PBEsol ΔSCF on r2SCAN+rVV10 geometries gives a surface Rh atom (bonded to 9 Rh, and to O of the adsorbate; 0.1 Å above the adsorbate-free surface's top heavy atom) beside reacted MoOCl4 (split into Cl2MoO (on Rh) and 2 × Cl (on Rh)) on pristine rhodium (111) substrate (areal coverage of 1.01 per square nanometer) (remark: its lab check passed, but had no case like this; other products may be lower) a Rh 3d5/2 core-level binding energy (CLBE, Fermi-level reference, aligned to one measured peak) of 307.09 eV and a Rh 3d5/2 BE shift from the substrate signal of -0.13 eV.